Calculations on Hf incorporated on the Si sublattice neighboring N incorporated on the O sublattice in alpha-quartz SiO2 in No. 154 (in its lowest form at each charge) with DD-r²SCAN (remark: the supercell may bias an open shell's anisotropy; depends on the cell's size; not checked against measurements) yield a slope of the formation energy with tensile biaxial strain in the (001) plane (charge +2, Fermi level at the valence band top) of -50 meV/%, a slope of the formation energy with tensile strain under uniaxial stress along [100] (charge +2, Fermi level at the valence band top, minimum over orientations) of -114 meV/% and a slope of the formation energy with tensile strain under uniaxial stress along [100] (charge +2, Fermi level at the valence band top, maximum over orientations) of 86 meV/%.
With HSE, we obtain for Ca incorporated on the Ga sublattice neighboring Zn incorporated on the Ga sublattice in monoclinic Ga2O3 (in its lowest form at each charge) (remark: the supercell may bias an open shell's anisotropy; not checked against measurements) a slope of the formation energy with tensile biaxial strain in the (001) plane (charge -1, Fermi level at the valence band top) of -313 meV/% and a slope of the formation energy with tensile strain under uniaxial stress along [100] (charge -1, Fermi level at the valence band top) of -77 meV/%.
Calculations on Ca on Al's site next to Hf on Al's site in α-Al2O3 in R-3c (in its lowest form at each charge) with DD-r²SCAN (remark: the supercell may bias an open shell's anisotropy; not checked against measurements) yield a slope of the formation energy with tensile biaxial strain in the (001) plane (charge -1, Fermi level at the valence band top) of -917 meV/% and a slope of the formation energy with tensile strain under uniaxial stress along [100] (charge -1, Fermi level at the valence band top) of -324 meV/%.